We ran RPBE on CdAl2(100) (#71) (t_film = 7.2 Å) (remark: doubtful) and found that its mean density of states in a window of roughly ±0.2 eV centred on E_F is 0.434 states/eV per atom.
When a (0001)-cut slab of Mn3Ir (approximately 8 Å thick, with Al on the outermost Mn sites) is calculated with PW91, the workfunction is 4.48 eV.